DFT results

orthorhombic Ru2Si (Pnma)
functional: MS-PBEl
computed energy gap: 0.0 eV

Ca4CdSnPb (R-3m), 2 + 2 superlattice
functional: DFT (PBEsol)
computed energy gap: 0.0 eV

Cu4TiGeSe3S3 (Cm), 1 + 1 superlattice
functional: HSE06 hybrid DFT
computed energy gap: 0.9 eV

tetragonal Hf2Zr2C (P4/mmm), superlattice period 1 + 1
functional: HSE03
computed energy gap: 0.0 eV

tetragonal Ti4Ag (I4/mmm)
functional: HSEsol
computed energy gap: 0.0 eV

monoclinic ordered In0.5Ga0.5As0.25P0.25Sb0.5 (P2), superlattice period 1 + 1
functional: HSE06 hybrid DFT
computed energy gap: 0.4 eV

tetragonal HfNi2Si2 (I4/mmm)
functional: WC
computed energy gap: 0.0 eV

trigonal ZrNbC (P-3m1), superlattice period 2 + 2
functional: HSEsol
computed energy gap: 0.0 eV

monoclinic KZrO3 (C2/m)
functional: B3PW91
computed energy gap: 5.2 eV

tetragonal W2Ag2CuAl3 (P4mm)
functional: r2SCAN+rVV10
computed energy gap: 0.0 eV

tetragonal Sc2Ti2GaGe (P4mm), superlattice period 1 + 1
functional: PBEsol+SOC
computed energy gap: 0.0 eV

ScNi (Pm-3m)
functional: HSE06 hybrid DFT
computed energy gap: 0.0 eV